Calculated properties

Formula & Space group & System & Functional & Total net spin on gold atoms [electrons] & Total net spin on silicon atoms [electrons] & Total net spin on tin atoms [electrons] \\
\hline
diamond cubic Si & Fd-3m & Au on Si's site next to Sn on Si's site, charge 0, spin 1/2, about Cs symmetry & DD-PBE0 on HSE06 geometries & 0.16 & 0.83 & 0.01 \\